First-principles data

* Cs3NaSn4 [Cmcm]: PBE computed smallest direct band-gap energy Eg,dir 0.81 eV
* triclinic NbSiS2Br6 [P-1]: HSE06 computed smallest direct band-gap energy Eg,dir 2.62 eV
* orthorhombic Rb2BeP2 [Cmc2_1]: HSE06 computed smallest direct band-gap energy Eg,dir 2.14 eV
* tetragonal beryllium metaphosphate (BeP2O6) [P4_32_12]: HSE06 computed smallest direct band-gap energy Eg,dir 8.03 eV
* rhombohedral Ti2Fe3Sb2 [R3m], ISPIN = 1: r²SCAN+rVV10 computed smallest direct band-gap energy Eg,dir 0.98 eV
* orthorhombic UO2Cl [Cmcm]: PBEsol computed smallest direct band-gap energy Eg,dir 0.17 eV
* monoclinic Cs4BiBr3 [C2/m]: HSE06+D3 computed smallest direct band-gap energy Eg,dir 1.06 eV, crystallographic density Dx 5.01 g/cm^3, energy relative to competing phases 46 meV per atom
* monoclinic Y3BiSe2S4 [P2_1/m]: HSE06 computed smallest direct band-gap energy Eg,dir 2.53 eV
* monoclinic Lu2NbO5(OH) [Pc]: r2SCAN computed smallest direct band-gap energy Eg,dir 3.96 eV
* brownmillerite Sr2ScGaO5: r2SCAN computed smallest direct band-gap energy Eg,dir 3.43 eV
* tetragonal Tl2LuYTe4 [I-42m]: HSEsol computed smallest direct band-gap energy Eg,dir 1.39 eV, crystallographic density Dx 7.40 g/cm^3, energy relative to competing phases 226 meV per atom
* rhombohedral CoMnTc2O6 [R3]: r²SCAN+U computed smallest direct band-gap energy Eg,dir 1.86 eV